Calculated properties

At the r²SCAN level, Ti$_2$VSi$_3$ (space group No. 38) (remark: without LO-TO splitting) shows a highest zone-center phonon of 416 cm-1. According to PBEsol, CuSn (space group No. 11) has a lowest optical phonon at the zone centre (negative if imaginary) of 84.82 cm⁻¹.